With MACE-MPA-0+D3(BJ) (machine-learned potential), we obtain for BiSbTe2 (space group P3m1) (under biaxial strain of -2.4% in the (0001) plane) a mean atomic volume of 32.1 Å^3/atom.

Calculations on InGaN2 (space group P-4m2) with PET-OMAD-S (machine-learned potential) yield a mean atomic volume of 13.3 Å^3/atom.